{"formula": "alpha-GaN", "case": "Mn(Ga)-Ca(Ga), charge -1, spin 2, about Cs symmetry, nucleus: Ga with 4 N at 1.94 to 1.95 Å, 3.14 Å from the atom with the most spin, mean of 2 alike", "xc": "HSE", "remark": "the isotropic part lacks core polarization", "principal ⁶⁹Ga hyperfine value (smallest in size) [MHz]": 12.2, "principal ⁶⁹Ga hyperfine value (middle in size) [MHz]": 13.1, "principal ⁶⁹Ga hyperfine value (largest in size) [MHz]": 15.2}